Computed values

Q: What does r2SCAN give for (111) cleavage with Mn replacing Cu atoms at the fracture plane in Cu (Fm3̄m) (1 Mn per 3 primitive in-plane unit cells (planar density 6.03 × 10¹⁴ cm⁻²), electrically neutral cell, fracture plane between layers 2.06 Å apart, Mn inside the crystal before fracture)?
A: The Bader charge of Mn is 0.68 e, the shortest Mn-Cu distance is 2.527 Å, the magnetic moment of Mn is 3.72 μB and the expansion normal to the sheet is 0.11 Å.

Task: estimate the r2SCAN result for interstitial Mn in RhSi (Pnma).
Answer: Bader charge of Mn 0.35 e, magnetic moment of Mn 2.88 μB, relaxation volume 16.7 Å³, shortest Mn-Si distance 2.21 Å and shortest Mn-Rh distance 2.47 Å

Q: What does r2SCAN give for manganese interstitial in amorphous HfO₂ (charge state +3, averaged over the lowest-energy site in each cell) (remark: a learned potential made the glass)?
A: The Bader charge of Mn is 1.76 e and the net spin moment is 4 μB.